Simulation summary

crystal  symmetry  system  theory  remark  total spin magnetic moment of the cell [μ_B]  maximum local spin moment [μ_B]
AlInScN₃  P3m1  neutral aluminum vacancy, 24-atom cell  PBEsol  doubtful: the moment doesn't fit the electron count, so bands are partly filled on this k-mesh  1.433  0.349
Hf₃SSe₅  P3m1  neutral sulfur vacancy, 36-atom cell  PBE+D3(BJ)  doubtful: the moment doesn't fit the electron count, so bands are partly filled on this k-mesh  1.758  0.197
B₂AlN₃  P3m1  silicon-for-boron substitution (site 2 of 4), 25% Si  PBE+D3(BJ)  doubtful: the moment doesn't fit the electron count, so bands are partly filled on this k-mesh  0.705  0.134
Ga3Al3P5As  Pmm2  Sn substituting for P (site 1 of 3), 1 in 10  PBE+D3  doubtful  0.316  0.039